{"formula": "Ga2AlB3N6", "sg": "P-62m", "xc": "SCAN", "remark": "doubtful: the result may owe much to the strain of another method's geometry", "electron band mass [m₀]": 0.85}
{"formula": "tetragonal scheelite LuNbO₄", "case": "+0.8% biaxial strain parallel to (001)", "xc": "DFT (PBEsol)", "electron band mass [m₀]": 2.04}
{"formula": "potassium gold cadmium sulfide KAuCdS₂", "sg": "#13", "xc": "AM05", "electron band mass [m₀]": 0.42}
{"formula": "C₅H₇Br₂N₅", "sg": "#62", "case": "constrained to the C₅H₇Cl₂N₅ lattice", "xc": "TASK", "electron band mass [m₀]": 2.59}
{"formula": "Al₅Sb₃Se₃", "sg": "#25", "case": "+0.8% [010] uniaxial strain", "xc": "HSE06 hybrid DFT", "electron band mass [m₀]": 0.24}
{"formula": "Sc3InAlN5", "sg": "R3m", "xc": "revTPSS", "electron band mass [m₀]": 0.45}
{"formula": "C₃H₃BrN₂O₃", "sg": "#11", "case": "+0.5% biaxial strain parallel to (001)", "xc": "r2SCAN+D3(BJ)", "electron band mass [m₀]": 4.77}
{"formula": "ordered Cs₀.₅K₀.₅PbAs", "sg": "#156", "xc": "HSEsol", "electron band mass [m₀]": 0.40}
{"formula": "SiC₂N₄", "sg": "#224", "case": "+1% biaxial strain parallel to (001)", "xc": "r2SCAN meta-GGA", "electron band mass [m₀]": 1.22}
{"formula": "C₆H₃I₃", "sg": "#19", "case": "P = 6 GPa", "xc": "r2SCAN+D3(BJ)", "remark": "doubtful: two programs disagree under rVV10", "electron band mass [m₀]": 1.02}
{"formula": "Pb₅HgSe₃Te₃", "sg": "#156", "xc": "r2SCAN meta-GGA", "electron band mass [m₀]": 0.29}
{"formula": "CsLi₂AsO₄", "sg": "#121", "xc": "r2SCAN meta-GGA", "electron band mass [m₀]": 0.50}
{"formula": "face-centered cubic Ar", "xc": "rVV10", "electron band mass [m₀]": 0.54, "experiment": "electron mass = 0.5 m_e (solid, from Wannier series of Xe impurity, impurity exciton spectra)"}
{"formula": "Be2Zn3S3Te2", "sg": "R3m", "xc": "r2SCAN+SOC", "electron band mass [m₀]": 0.23}
{"formula": "YOBr", "sg": "#129", "xc": "rev-vdW-DF2", "electron band mass [m₀]": 0.68}
{"formula": "C₆H₃Cl₃", "sg": "#15", "case": "P = 3 GPa", "xc": "HSE06+D3", "electron band mass [m₀]": 2.50}
{"formula": "In₂AlPAs₂", "sg": "#156", "xc": "r2SCAN meta-GGA", "electron band mass [m₀]": 0.07}
{"formula": "C38H40Cl6N6O2S2", "sg": "P-1", "xc": "mBEEF", "remark": "doubtful", "electron band mass [m₀]": 1.20}
{"formula": "ordered WSe₀.₂₅Te₁.₇₅", "sg": "#6", "case": "uniaxial [100] strain of +2.4%, laterally clamped", "xc": "rev-vdW-DF2", "electron band mass [m₀]": 0.63}
{"formula": "ordered Ge₀.₅Sn₀.₅S₀.₅Se₀.₅", "sg": "#25", "xc": "TASK", "electron band mass [m₀]": 0.21}
{"formula": "FeN3O3Br", "sg": "P63mc", "xc": "DFT (PBEsol)", "remark": "doubtful", "electron band mass [m₀]": 7.20}
{"formula": "SnSi₄O₉", "sg": "#5", "case": "P = 1.5 GPa", "xc": "r2SCAN meta-GGA", "remark": "doubtful", "electron band mass [m₀]": 1.43}
{"formula": "LiMgBN₂", "sg": "#119", "xc": "HSE06 hybrid DFT", "electron band mass [m₀]": 0.48}
{"formula": "sodium magnesium bismuth iodide NaMgBiI₆", "sg": "#149", "xc": "AM05", "remark": "doubtful", "electron band mass [m₀]": 0.85}